DFT results

* amorphous InGaZnO4 surface with 6.9 OH groups per nm², band of the symmetric C-H stretch of CH3 bonded to C (3 modes per cell) at the reacting site before the step O-SiH2(NHtBu)* + H2O → O-SiH2(OH)* + tBuNH2 (earlier: SiH2(NHtBu)2 binds at O-H and loses NHtBu as tBuNH2), cell covering 1.2 square nanometres: r2SCAN+rVV10 (remark: such values missed their lab check in r2SCAN+rVV10; one small patch, and a learned potential made the glass) minimum harmonic wavenumber among the band's modes 2981 1/cm, harmonic vibrational frequency of the band's highest mode 3021 1/cm, band position in the harmonic approximation with the electric vector perpendicular to the surface 3014 1/cm, IR frequency in the harmonic approximation, with the E-field along the surface 2989 1/cm
* Si0.5Ge0.5(100) in which the dimer Si carries OH and the dimer Ge carries H, alternating sides along the row, band of the Si-O stretch of OH bonded to Si (mixed with the bend of OH bonded to Si; motion of the slab's own bonds; the higher in wavenumber of 2 such; 2 modes per cell) at the reacting site before the step O-H* + MoO2Cl2 → O-MoO2Cl* + HCl, cell covering 1.2 square nanometres: r2SCAN+rVV10 (remark: one random arrangement of the alloy) minimum harmonic wavenumber among the band's modes 883 1/cm, harmonic vibrational frequency of the band's highest mode 888 1/cm
* (101)-oriented alpha-cristobalite SiO2 with 4.9 Q3 Si-OH surface sites per nm², band of the antisymmetric deformation of CH3 bonded to C (2 modes per cell) at the reacting site after the step O-SiMe3* + ZnEt2 → O-ZnEt* + SiMe3Et (earlier: SiMe3(NMe2) binds at O-H and loses NMe2 as HNMe2), cell covering 1.6 square nanometres: r2SCAN+rVV10 (remark: such values missed their lab check in r2SCAN+rVV10; the product may have lower forms) minimum harmonic wavenumber among the band's modes 1483 1/cm, harmonic vibrational frequency of the band's highest mode 1504 1/cm
* H-terminated Si(100)-(2×1) (one H per dimer atom), band of the antisymmetric C-H stretch of CH3 bonded to C (2 modes per cell) at the reacting site after the step Si-H* + Ru(EtCp)(dmpd) → Si-Ru(EtCp)* + Hdmpd (dmpd = 2,4-dimethylpentadienyl), cell covering 1.2 square nanometres: r2SCAN+rVV10 (remark: the product may have lower forms) minimum harmonic wavenumber among the band's modes 3087 1/cm, harmonic vibrational frequency of the band's highest mode 3100 1/cm, band position in the harmonic approximation with the electric vector perpendicular to the surface 3088 1/cm, IR frequency in the harmonic approximation, with the E-field along the surface 3096 1/cm
* bare GaN(10-10) surface, band of the symmetric C-H stretch of CH3 bonded to N (8 modes per cell) at the reacting site after the step Hf(NMe2)4 → Hf(NMe2)3* + NMe2*, cell covering 1.0 square nanometres: r2SCAN+rVV10 (remark: the product may have lower forms) minimum harmonic wavenumber among the band's modes 2919 1/cm, harmonic vibrational frequency of the band's highest mode 2976 1/cm, band position in the harmonic approximation with the electric vector perpendicular to the surface 2939 1/cm, IR frequency in the harmonic approximation, with the E-field along the surface 2948 1/cm
* β-Si3N4(0001) (NH2: 6.0 nm⁻², NH: 6.0 nm⁻²), band of the bend of NH bonded to two Si (the lower in wavenumber of 2 such; 3 modes per cell) at the reacting site before the step N-H* + HfI4 → N-HfI3* + HI, cell covering 1.5 square nanometres: r2SCAN+rVV10 (remark: such values missed their lab check in r2SCAN+rVV10) minimum harmonic wavenumber among the band's modes 775 1/cm, harmonic vibrational frequency of the band's highest mode 786 1/cm
* hydroxyl-terminated MgO(111) (bridging OH, 13.1 nm⁻²), band of the symmetric N-C stretch of CH3 bonded to N (3 modes per cell) at the reacting site after the step O-H* + Hf(NMe2)4 → O-Hf(NMe2)3* + HNMe2, cell covering 0.9 square nanometres: r2SCAN+rVV10 (remark: such values missed their lab check in r2SCAN+rVV10; the product may have lower forms) minimum harmonic wavenumber among the band's modes 954 1/cm, harmonic vibrational frequency of the band's highest mode 986 1/cm, band position in the harmonic approximation with the electric vector perpendicular to the surface 978 1/cm, IR frequency in the harmonic approximation, with the E-field along the surface 961 1/cm
* bare Ru(0001), band of the antisymmetric C-H stretch of CH3 bonded to three Ru (6 modes per cell) at the reacting site after the step AlMe2* → AlMe* + Me* (earlier: AlMe3 monomer dissociates at its bond to Me), 1.0 nm² cell: r2SCAN+rVV10 (remark: such values missed their lab check in r2SCAN+rVV10; one Me had left the Al atom beforehand, which the equation doesn't show; the product may have lower forms) minimum harmonic wavenumber among the band's modes 2826 1/cm, harmonic vibrational frequency of the band's highest mode 2866 1/cm
* adsorbate-free Rh(111), band of the C-H stretch of CH bonded to two C and Rh (the higher in wavenumber of 2 such; 4 modes per cell) at the reacting site after the step RuCp2 → Ru(C5H5)* + C5H5*, cell covering 1.0 square nanometres: r2SCAN+rVV10 (remark: such values missed their lab check in r2SCAN+rVV10; the product may have lower forms) minimum harmonic wavenumber among the band's modes 3144 1/cm, harmonic vibrational frequency of the band's highest mode 3169 1/cm
* adsorbate-free Mo(110), band of the rock of CH3 bonded to Mo and Si (the 2nd highest in wavenumber of 3 such; 2 modes per cell) at the reacting site before the step Cl* + SiMe3* → SiMe3Cl (earlier: SiMe3Cl dissociates at its bond to Cl), cell covering 1.1 square nanometres: r2SCAN+rVV10 (remark: such values missed their lab check in r2SCAN+rVV10) minimum harmonic wavenumber among the band's modes 747 1/cm, harmonic vibrational frequency of the band's highest mode 767 1/cm
* adsorbate-free Ir(111), band of the skeletal bend at CH bonded to two C and Ru (mixed with the bend of CH bonded to two C and Ir; skeletal bend at Ru bonded to five C and three Ir; the higher in wavenumber of 2 such; 2 modes per cell) at the reacting site after the step RuCp2 → Ru(C5H5)* + C5H5*, cell covering 1.0 square nanometres: r2SCAN+rVV10 (remark: such values missed their lab check in r2SCAN+rVV10; the product may have lower forms) minimum harmonic wavenumber among the band's modes 824 1/cm, harmonic vibrational frequency of the band's highest mode 829 1/cm
* adsorbate-free Al(111), band of the bend of CH bonded to two C and Ru (mixed with the C-C stretch of CH bonded to two C and Ru; the highest in wavenumber of 6 such; 2 modes per cell) at the reacting site after the step RuCp2 → Ru(C5H5)* + C5H5*, cell covering 1.1 square nanometres: r2SCAN+rVV10 (remark: such values missed their lab check in r2SCAN+rVV10; the product may have lower forms) minimum harmonic wavenumber among the band's modes 1432 1/cm, harmonic vibrational frequency of the band's highest mode 1440 1/cm
* TiN(111), with a full layer of NH in the places of the next N, band of the antisymmetric Ti-N stretch of NH bonded to three Ti (mixed with the antisymmetric Ti-N stretch of N bonded to Mo and three Ti; 13 modes per cell) at the reacting site after the step N-H* + MoO2Cl2 → N-MoO2Cl* + HCl, 0.9 nm² cell: r2SCAN+rVV10 (remark: such values missed their lab check in r2SCAN+rVV10; an idealized termination; the product may have lower forms; less sure, as it couples to atoms that were held) minimum harmonic wavenumber among the band's modes 413 1/cm, harmonic vibrational frequency of the band's highest mode 486 1/cm
* p(2×2) buckled-dimer reconstruction of clean Ge(100), band of the N-C stretch of CH2 bonded to C and N (2 modes per cell) at the reacting site after the step Hf(NEtMe)4 → Hf(NEtMe)3* + NEtMe*, cell covering 1.3 square nanometres: r2SCAN+rVV10 (remark: the product may have lower forms) minimum harmonic wavenumber among the band's modes 843 1/cm, harmonic vibrational frequency of the band's highest mode 849 1/cm
* (OH + H)/GaAs(110) at full coverage (one OH atop each surface Ga, one H atop each surface As), band of the umbrella of CH3 bonded to Si (3 modes per cell) at the reacting site after the step O-H* + SiMe3(NMe2) → O-SiMe3* + HNMe2, cell covering 1.4 square nanometres: r2SCAN+rVV10 (remark: the product may have lower forms) minimum harmonic wavenumber among the band's modes 1248 1/cm, harmonic vibrational frequency of the band's highest mode 1265 1/cm, band position in the harmonic approximation with the electric vector perpendicular to the surface 1262 1/cm, IR frequency in the harmonic approximation, with the E-field along the surface 1254 1/cm
* hydroxylated α-Al2O3(0001), with 15.3 bridging OH per nm², band of the O-H stretch of hydrogen-bonded OH bonded to two Al (the higher in wavenumber of 2 such; 3 modes per cell) at the reacting site after the step O-H* + Si(nPr)Cl3 → O-Si(nPr)Cl2* + HCl, 1.4 nm² cell: r2SCAN+rVV10 (remark: such values missed their lab check in r2SCAN+rVV10; the product may have lower forms) minimum harmonic wavenumber among the band's modes 3743 1/cm, harmonic vibrational frequency of the band's highest mode 3781 1/cm, band position in the harmonic approximation with the electric vector perpendicular to the surface 3769 1/cm, IR frequency in the harmonic approximation, with the E-field along the surface 3748 1/cm